DFT results

Crystal & Case & Method & Remark & d(W–H) [Å] & Shortest W–W bond length [Å] & Length of the longest tungsten–tungsten bond [Å] & W(surface)-C(adsorbate) bond distance [Å] & W(surface)-Si(adsorbate) bond distance [Å] \\
\hline
bare (110)-oriented tungsten surface & surface W atom (bonded to H and 10 W, and to C and Si of the adsorbate; 0.1 Å above the adsorbate-free surface's top heavy atom; one of 2 alike) beside reacted SiMe3Cl (split into C3H9Si (on W) and Cl (on W)), adsorbate coverage of 0.88 per nm² & r2SCAN+rVV10 & other products may be lower & 2.13 & 2.71 & 3.19 & 2.63 & 2.74 \\